{"formula": "B2 CoAl", "sg": "Pm3̄m", "xc": "PW91", "remark": "doubtful", "electronic DOS in a window of about ±0.4 eV centered on the Fermi energy [states/eV per atom]": 0.454}
{"formula": "Fe4 Pd1 Pt3", "sg": "Cmmm", "xc": "PBEsol", "remark": "doubtful: it includes the strain energy of another functional's geometry", "formation energy from the elements [eV/atom]": -0.17}
{"formula": "Hf3 O8 Si1", "sg": "Immm", "xc": "PBEsol", "formation energy from the elements [eV/atom]": -3.22}
{"formula": "fluorite-type NiSi₂", "case": "(110) surface, 3.8 Å thick film", "xc": "PBE", "remark": "doubtful", "electronic DOS in a window of about ±0.2 eV centered on the Fermi energy [states/eV per atom]": 0.282}
{"formula": "C1 I1 Y1", "case": "sheet", "xc": "RPBE", "E_vac − E_F [eV]": 4.32}
{"formula": "Ca1 Mn1 O3", "sg": "Pnma", "case": "(100) surface, 5.4 Å thick film", "xc": "PBE", "remark": "not the ground state", "surface energy [J/m²]": 0.82}
{"formula": "Al1 As6 Ga5", "sg": "P1", "case": "neutral As on the Ga site (As_Ga) (site 2 of 5), 24-atom simulation cell, with respect to the elemental phases", "xc": "WC", "remark": "doubtful: it includes the strain energy of another functional's geometry", "formation energy [eV]": 2.06}
{"formula": "Hf3 O4 S2 Te2 Zr1", "sg": "P1", "xc": "MACE-MPA-0 (machine-learned potential)", "Voigt–Reuss–Hill shear modulus [GPa]": 33.75, "Young's modulus (Voigt–Reuss–Hill average) [GPa]": 92.09, "largest normal-mode wavenumber at the simulation cell's Brillouin-zone center [1/cm]": 465.4, "mixing energy relative to Zr₂O₂STe and Hf₂O₂STe in the P21 structure [meV/atom]": -3.127, "VRH Poisson's ratio": 0.364, "v_L (polycrystal) [km/s]": 4.356}
{"formula": "wurtzite InP", "case": "neutral P vacancy (V_P), 36-atom host supercell, P-rich regime", "xc": "PBEsol", "formation energy [eV]": 2.38}
{"formula": "NiCu2", "sg": "Immm", "case": "(010) surface, 9.0 Å film", "xc": "PBEsol", "E_vac − E_F [eV]": 4.72}
{"formula": "Ga3 Zr1", "sg": "I4/mmm", "case": "(100) surface, 5.9 Å thick film", "xc": "PBE", "E_vac − E_F [eV]": 4.06}
{"formula": "F1 H3 Mg1 Zn1", "sg": "Cm", "xc": "PBE", "remark": "doubtful: the cell and its end members may not have kept one structure", "mixing energy relative to MgZnF₄ and MgZnH₄ in the P4̄21m structure [meV/atom]": 19.18}
{"formula": "InGa3Se4", "sg": "P3m1", "case": "Sn substituting for In (site 2 of 2), 1 in 6", "xc": "LDA", "remark": "doubtful", "total magnetic moment per cell [Bohr magnetons]": 0.234, "max. atomic spin moment m_s [Bohr magnetons]": 0.063}
{"formula": "Cu6TeS2Se3", "sg": "P3m1", "xc": "MACE-MPA-0 (machine-learned potential)", "cell volume per atom [Å³ per atom]": 20.1}
{"formula": "Ca1 S3 Se1 Sn3", "sg": "P4/mmm", "xc": "r2SCAN", "bulk modulus B [GPa]": 57}
{"formula": "ordered Ga₀.₅Al₀.₅N", "sg": "P3m1", "xc": "PBE0", "theoretical largest energy gap near the Fermi level [eV]": 4.456, "theoretical occupied-unoccupied gap [eV]": 4.456}
{"formula": "IrAl3", "sg": "Pm-3m", "xc": "revPBE", "electronic DOS in a window of about ±0.2 eV centered on the Fermi energy [states/eV per atom]": 0.268, "average v_F [10⁵ m/s]": 9.083}
{"formula": "ordered Si₀.₅Ge₂.₅C", "sg": "P4̄2m", "case": "P-on-Ge substitution (P_Ge) (next to 4 Ge), 1 out of 20", "xc": "PBE", "lattice constant a [angstrom]": 5.130, "unit-cell parameter c [angstrom]": 5.214, "⟨d_NN⟩ (dopant site, 4-fold coordination) [angstrom]": 2.367, "relative change in volume per atom [%]": -0.492}
{"formula": "As3 Ga3 In2 Sb2", "sg": "Cm", "case": "neutral Ga on the Sb site (Ga_Sb) (next to 3 Ga and 1 In), 30-atom simulation cell, with respect to the elemental phases", "xc": "PBEsol", "formation energy [eV]": 1.12}
{"formula": "Mo₂GaC MAX phase", "case": "-0.75% biaxial strain in the (0001) plane, indexed on the ordered cell", "xc": "PBE", "electronic DOS in a window of about ±0.4 eV centered on the Fermi energy [states/eV per atom]": 0.571}
{"formula": "Cd2 Mg1 S2 Se2 Zn1", "sg": "Fmm2", "xc": "PBE", "remark": "doubtful", "total (electronic + ionic) dielectric constant": 9.6}
{"formula": "double perovskite Sr₂AlTaO₆", "sg": "Fm3̄m", "case": "neutral Li at an interstitial site (Liᵢ), 40-atom simulation cell, with respect to the elemental phases", "xc": "PET-OMAD-S (machine-learned potential)", "formation energy [eV]": 1.17}
{"formula": "Ge1 Sb2 Se2 Te2", "sg": "R3m", "case": "neutral Ge on the Se site (Ge_Se) (next to 3 Sb), 28-atom simulation cell, with respect to the elemental phases", "xc": "MACE-MPA-0 (machine-learned potential)", "remark": "doubtful: it includes the strain energy of another functional's geometry", "formation energy [eV]": 0.90}
{"formula": "Y3InO6", "sg": "Pc", "xc": "PBEsol", "bulk modulus B [GPa]": 157}